Task: estimate the r2SCAN result for Mo$_2$Au$_2$CO$_2$ in R$\bar{3}$m, No. 166.
Answer: lowest optical vibration at Γ 10 cm⁻¹ and highest vibration at Γ, without the longitudinal shift 707 cm⁻¹

Task: estimate the r2SCAN+U result for CaNdNiTaO6 in Pc.
Answer: lowest optical vibration at Γ 79 cm⁻¹

Q: What does r2SCAN give for gadolinium orthotantalate (GdTaO$_4$) in P2$_1$/c, No. 14?
A: The lowest optical vibration at Γ is 53 cm⁻¹.

Task: estimate the r2SCAN result for Sc$_3$HfC$_2$ in P$\bar{3}$m1, No. 164.
Answer: lowest optical vibration at Γ 18 cm⁻¹ and highest vibration at Γ, without the longitudinal shift 654 cm⁻¹

Q: What does r2SCAN give for Pd$_2$Zn$_{11}$ in I$\bar{4}$3m, No. 217?
A: The lowest optical vibration at Γ is 34 cm⁻¹ and the highest vibration at Γ, without the longitudinal shift is 233 cm⁻¹.

Q: What does r2SCAN+U+rVV10 give for La$_2$CoHfO$_6$ in P2$_1$/c, No. 14?
A: The lowest optical vibration at Γ is 77 cm⁻¹.

Q: What does r2SCAN give for Ca$_3$Pd$_4$Pb$_{13}$ in Pm$\bar{3}$n, No. 223?
A: The lowest optical vibration at Γ is -9 cm⁻¹ and the highest vibration at Γ, without the longitudinal shift is 144 cm⁻¹.

Task: estimate the r2SCAN+U result for BaV(PO$_4$)$_2$ in C2/m, No. 12.
Answer: lowest optical vibration at Γ 77 cm⁻¹